compound  symmetry  system  functional  result  expt.
Cu3Au-type NbIr3  -  at 7.5 GPa  PET-OMat-S (machine-learned potential)  isotropic aggregate VP 5.735 km/s; polycrystalline shear wave velocity 3.329 km/s; elastic Debye temperature θD 447.9 K  -
Ta  Fm-3m  -  DFT (PBE)  electronic density of states near the Fermi level (within about 0.2 eV) 1.224 states/eV per atom; Fermi-surface average of vF 5.531 10⁵ m/s; E − E_bcc 239.6 meV atom⁻¹  -
Ge3SiO8  Cmmm  biaxial ε∥ = +1%, (100) plane  DFT (r2SCAN)  hole effective mass (harmonic mean over directions) 1.303 m_0; E(ε) − E(0) 3.557 meV atom⁻¹; mean in-plane stress σ∥ (positive = tensile) 6.858 GPa  -
AsAlNSb  R3m  -  RPBE+D3  electronic density of states near the Fermi level (within about 0.2 eV) 0.057 states/eV per atom  -
rhombohedral WS2  -  -  GW (G₀W₀@PBE)  calculated band-gap energy 1.3 eV  optical gap 2.07 eV (3R)
NiAgCu4Al2  R3m  +1.6% axial strain in the [11-20] direction  RPBE  electronic density of states near the Fermi level (within about 0.2 eV) 0.309 states/eV per atom  -
MgCo6Ge3Si3  P-6m2  -  optB88-vdW  electronic density of states near the Fermi level (within about 0.4 eV) 0.522 states/eV per atom  -
ScLuAl2O6  I-42m  -  MACE-MPA-0 (machine-learned potential)  lowest optical-branch frequency at the BZ center (negative for an imaginary mode) -263.1 cm^-1  -